We ran DFT (PBEsol) on Si at the Σ9 symmetric tilt grain boundary with [1$\bar{1}$0] tilt axis and (114) habit plane in fcc Cu (one solute atom per 1.08 nm²) (remark: the same calculation in r2SCAN missed its lab check) and found that its segregation energy from a substitutional site in bulk Cu (negative if bound) (most stable site) is -0.12 eV.
When the W atom at the Cu/Ta$_{2}$N coincidence interface with Cu(111) parallel to Ta-terminated trigonal Ta$_{2}$N(0001) (substituting for Cu 3.1 Å from the interface plane, one solute atom per 0.72 nm², matched at 13:9 surface cells, rotated by 13.9°, Ta2N strained by -1.2% and -1.2%) is calculated with DFT (r2SCAN) (remark: not checked against measurements; an idealized interface, with no sites tried inside the Ta2N), the segregation energy from a substitutional site in bulk Cu (negative if bound) is -0.39 eV.
We ran DFT (r2SCAN) on Sb impurity at the coincidence interface of (111)-oriented Cu and (0001)-oriented Ru (one solute atom per 0.72 nm², matched at 13:12 surface cells, rotated by 16.1°, Ru strained by -2.7% and -2.7%) (remark: not checked against measurements; an idealized interface, with no sites tried inside the Ru) and found that its segregation energy from a substitutional site in bulk Cu (negative if bound) (most stable site) is -0.48 eV.
We ran DFT (PBEsol) on nickel at the coincidence-lattice interface of copper (111) with the oxygen-terminated (0001) face of α-quartz SiO$_{2}$ (one solute atom per 0.66 nm², matched at 4:1 surface cells, rotated by 0°, SiO2 strained by 2.8% and 2.8%) (remark: not checked against measurements; an idealized interface, with no sites tried inside the SiO2) and found that its segregation energy from a substitutional site in bulk Cu (negative if bound) (most stable site) is -0.03 eV.
When Mn impurity at the coincidence interface of (111)-oriented Cu and (110)-oriented Mo (substituting on the most open Cu site, one solute atom per 1.11 nm², matched at 10:8 surface cells, rotated by 5.3°, Mo strained by 0.3% and -1.7%) is calculated with DFT (r2SCAN) (remark: not checked against measurements; an idealized interface, with no sites tried inside the Mo), the segregation energy from a substitutional site in bulk Cu (negative if bound) is -0.14 eV.
We ran DFT (r2SCAN) on Mo segregant at the Ta-terminated Cu(111)/WC-type TaN(0001) coincidence interface (substituting on the most compressed Cu site, one solute atom per 0.66 nm², matched at 4:3 surface cells, rotated by 30°, TaN strained by -0.6% and -0.6%) (remark: not checked against measurements; an idealized interface, with no sites tried inside the TaN) and found that its segregation energy from a substitutional site in bulk Cu (negative if bound) is -0.27 eV.
When Ti at the coincidence interface of Cu(111) with two sheets of 2H-MoS2 (substituting on the most open Cu site, one solute atom per 1.04 nm², matched at 19:12 surface cells, rotated by 6.6°, MoS2 strained by -0.2% and -0.2%) is calculated with r2SCAN+rVV10 (remark: not checked against measurements; an idealized interface, with no sites tried inside the MoS2), the segregation energy from a substitutional site in bulk Cu (negative if bound) is -0.61 eV.
We ran DFT (r2SCAN) on Br at the coincidence interface of Cu(111) with bcc Ta(110) (substituting on the most open Cu site, one solute atom per 0.78 nm², matched at 14:10 surface cells, rotated by 10.2°, Ta strained by 3.1% and -2.7%) (remark: not checked against measurements; an idealized interface, with no sites tried inside the Ta) and found that its segregation energy from a substitutional site in bulk Cu (negative if bound) is -0.79 eV.
We ran DFT (PBEsol) on Sc at the coincidence interface of Cu(111) with N-terminated TiN(111) (one solute atom per 0.66 nm², matched at 4:3 surface cells, rotated by 30°, TiN strained by -2.4% and -2.4%) (remark: not checked against measurements; an idealized interface, with no sites tried inside the TiN; the two sides sheared, so it depends on the coverage) and found that its segregation energy from a substitutional site in bulk Cu (negative if bound) (most stable site) is -2.48 eV.
We ran rev-vdW-DF2 on Pd impurity at the coincidence-matched Cu(111)/bilayer-graphene heterointerface (one solute atom per 0.66 nm², matched at 12:13 surface cells, rotated by 16.1°, graphene strained by -1.5% and -1.5%) (remark: not checked against measurements; an idealized interface, with no sites tried inside the graphene) and found that its segregation energy from a substitutional site in bulk Cu (negative if bound) (most stable site) is -0.13 eV.
We ran DFT (r2SCAN) on F impurity at the coincidence interface of (111)-oriented Cu and (0001)-oriented Ti (substituting on the most open Cu site, one solute atom per 0.66 nm², matched at 4:3 surface cells, rotated by 30°, Ti strained by -0.6% and -0.6%) (remark: not checked against measurements; an idealized interface, with no sites tried inside the Ti) and found that its segregation energy from a substitutional site in bulk Cu (negative if bound) is -0.94 eV.
When Co at the Cu(111)/Al-terminated wurtzite AlN(0001) coincidence interface (one solute atom per 0.72 nm², matched at 13:9 surface cells, rotated by 13.9°, AlN strained by -2.2% and -2.2%) is calculated with RPBE (remark: not checked against measurements; an idealized interface, with no sites tried inside the AlN), the segregation energy from a substitutional site in bulk Cu (negative if bound) (most stable site) is -0.06 eV.